First-principles data

## S diffusion along the Σ11 (332)[1-10] symmetric tilt grain boundary in fcc Cu
r2SCAN results
remark: this method missed its lab check
substitutional S energy relative to the most stable S site there: 0.01 eV
energy of the S–vacancy pair on the Cu lattice sites above the S ground-state configuration there: 0.26 eV
energy of the S interstitial/interstitialcy relative to the lowest-energy S configuration there: 0.00 eV

## S diffusion along the coincidence interface of Rh(111) with Al-terminated α-Al2O3(0001), periodic interface cell with 3:1 surface cells, 30° between the lattices, Al2O3 strain -2.2% × -2.2%
r2SCAN results
remark: this method missed its lab check; an idealized interface; the cell's two interfaces act on each other across the thin layer
substitutional S energy relative to the most stable S site there: 0.00 eV
energy of the S–vacancy pair on the Rh lattice sites above the S ground-state configuration there: 0.47 eV
energy of the S interstitial/interstitialcy relative to the lowest-energy S configuration there: 1.17 eV